Calculations on Pd3La2Ca2 in R-3m, #166 with DFT-r2SCAN yield a formation energy of -0.65 eV per atom.

With DFT-r2SCAN, we obtain for Sr2Ag3GaAl4 in P-4m2 a formation energy of -0.29 eV per atom.

With DFT-r2SCAN, we obtain for Hf2ZrInN in P4/mmm a formation energy of -0.88 eV per atom.

With r2SCAN+rVV10, we obtain for CeI2F in P63/mmc a formation energy of -2.62 eV per atom.

Calculations on MgNi in Pm-3m with DFT-r2SCAN yield a formation energy of -0.09 eV per atom.

Calculations on Ag2BaCl6 in Immm, #71 with r2SCAN+rVV10 yield a formation energy of -1.37 eV per atom.

With DFT-r2SCAN, we obtain for Zr6Si2B in P-62m a formation energy of -0.66 eV per atom.

Calculations on CsTcF6 in R-3m with DFT-r2SCAN yield a formation energy of -2.62 eV per atom.